DFT results

Crystal	Space group	Case	Functional	Remark	Result
CaY2In9	P4/mmm	-	HSE	-	density of states within about 0.4 eV of the Fermi level 0.402 states/eV per atom
NiAs-type PtSn	-	substitutional zinc on the tin site (ZnSn), 1 out of 24	DFT-LDA	-	density of states within about 0.4 eV of the Fermi level 0.357 states/eV per atom
Co2AgAl3	P4/mmm	neutral antisite aluminum on the cobalt sublattice (AlCo), calculated in a cell of 24 atoms	GGA-PBEsol	-	density of states within about 0.4 eV of the Fermi level 0.426 states/eV per atom; spin polarisation near the Fermi level 4.94 %; net spin moment of the cell 2.013 μB; largest spin moment on one atom 0.432 μB
YPd2Sb	P6_3/mmc	neutral antimony monovacancy (VSb), calculated in a cell of 32 atoms	HSE	-	density of states within about 0.4 eV of the Fermi level 0.439 states/eV per atom
TlMnVBr6	P312	neutral bromine monovacancy (v_Br), calculated in a cell of 27 atoms	HSE	-	density of states within about 0.4 eV of the Fermi level 0.098 states/eV per atom; spin polarisation near the Fermi level 100 %; net spin moment of the cell 22 μB; largest spin moment on one atom 4.639 μB
Zr6NbRh5	C2/m	-	optB88-vdW	-	density of states within about 0.4 eV of the Fermi level 0.781 states/eV per atom
Zr4InC2Se	P-6m2	-	HSE	-	density of states within about 0.4 eV of the Fermi level 0.188 states/eV per atom
D022 NbAl3	I4/mmm	Co substituting for Al (site 2 of 2), 1 in 27	SCAN+rVV10	-	density of states within about 0.4 eV of the Fermi level 0.283 states/eV per atom; spin polarisation near the Fermi level -24.22 %; largest spin moment on one atom 1.739 μB
Ta8BP3	P422	-	GGA-PBEsol	-	density of states within about 0.4 eV of the Fermi level 0.536 states/eV per atom; energy of mixing from Ta2B and Ta2P in the I4/mcm structure -21.67 meV/atom
MnAl	Pm-3m	substitutional nickel on the aluminum site (NiAl), 1 out of 16	HSE	-	density of states within about 0.4 eV of the Fermi level 0.318 states/eV per atom; spin polarisation near the Fermi level -36.12 %; net spin moment of the cell 55.67 μB; largest spin moment on one atom 3.615 μB
LaZnHfAs3	P2_1/m	neutral lanthanum monovacancy (VLa), calculated in a cell of 24 atoms	OFR2	-	density of states within about 0.4 eV of the Fermi level 0.322 states/eV per atom
TaRhSi	Pnma	Ti substituting for Ta, 1 in 8	HSE	doubtful: the average over energy may be far from the value at the Fermi level itself, and can even change the other way	density of states within about 0.4 eV of the Fermi level 0.260 states/eV per atom
AuNiBi	F-43m	Zn substituting for Ni, 1 in 8	HSE	doubtful	density of states within about 0.4 eV of the Fermi level 0.346 states/eV per atom
Co3Ni2Cu5	P3m1	-	HSE	doubtful: the cell isn't fully relaxed	density of states within about 0.4 eV of the Fermi level 0.372 states/eV per atom; spin polarisation near the Fermi level -37.68 %; largest spin moment on one atom 2.178 μB
Ti2Rh	I4/mmm	substitutional tantalum on the rhodium site (TaRh), 1 out of 9	optPBE-vdW	-	density of states within about 0.4 eV of the Fermi level 0.948 states/eV per atom
CoCu3Al4	P4/mmm	substitutional mercury on the aluminum site (HgAl) (next to 6 Al and 8 Cu), 1 out of 16	SOGGA	-	density of states within about 0.4 eV of the Fermi level 0.287 states/eV per atom; spin polarisation near the Fermi level -8.30 %; net spin moment of the cell 1.933 μB; largest spin moment on one atom 0.517 μB
Sc3Ga	Pm-3m	substitutional silicon on the gallium site (SiGa), 25% Si doping	LAK	-	density of states within about 0.4 eV of the Fermi level 1.326 states/eV per atom
Zr4NbN4	I4/m	neutral zirconium self-interstitial (Zr_i), calculated in a cell of 36 atoms	r2SCAN+rVV10	-	density of states within about 0.4 eV of the Fermi level 0.349 states/eV per atom
La2PdZnAs2O2	P-4m2	substitutional tin on the arsenic site (SnAs), 1 out of 8	GGA-PBEsol	-	density of states within about 0.4 eV of the Fermi level 0.335 states/eV per atom
Sr8In2P	P-1	neutral Sr vacancy (8-fold site), 33-atom cell	r2SCAN+SOC	-	density of states within about 0.4 eV of the Fermi level 0.799 states/eV per atom
Pt9CuIn2	P4/mmm	-	TM	-	density of states within about 0.4 eV of the Fermi level 0.806 states/eV per atom
Sc5Si6	P2/m	Hf substituting for Sc (site 2 of 3), 1 in 20	HSE	-	density of states within about 0.4 eV of the Fermi level 0.325 states/eV per atom
Ta8CuN9	R3m	far pair	HSE	-	density of states within about 0.4 eV of the Fermi level 0.200 states/eV per atom
C49 TiSi2	Cmcm	-	TPSS	-	density of states within about 0.4 eV of the Fermi level 0.287 states/eV per atom
NbWMo2Si8	I4/mmm	neutral silicon monovacancy (VSi) (next to 1 Mo, 2 Nb, 5 Si and 2 W), calculated in a cell of 24 atoms	DFT-LDA	-	density of states within about 0.4 eV of the Fermi level 0.407 states/eV per atom
La2AgCu3Al4	P-4m2	substitutional gold on the silver site (AuAg), 1 out of 4	HISS	-	density of states within about 0.4 eV of the Fermi level 0.497 states/eV per atom
Ba5LaO6	C2/m	-	BEEF-vdW	-	density of states within about 0.4 eV of the Fermi level 0.205 states/eV per atom
TiV2Sn	P4_2/mmc	substitutional niobium on the titanium site (Nb_Ti), 12.5% Nb doping	r2SCAN+SOC	doubtful: the cells may differ in a second way, such as a distortion that only some of them made, so their differences needn't come from the stated change	density of states within about 0.4 eV of the Fermi level 1.271 states/eV per atom
V3Mo	Fm-3m	-	LDA (VWN)	-	density of states within about 0.4 eV of the Fermi level 1.401 states/eV per atom
In6GaSn2	C2/m	-	HSE	-	density of states within about 0.4 eV of the Fermi level 0.405 states/eV per atom
NbPd12Sn3	P4/mmm	-	GGA-PBEsol	-	density of states within about 0.4 eV of the Fermi level 0.368 states/eV per atom
Cr2B	I4/mcm	Ga substituting for B, 1 in 8	DFT-LDA	-	density of states within about 0.4 eV of the Fermi level 0.888 states/eV per atom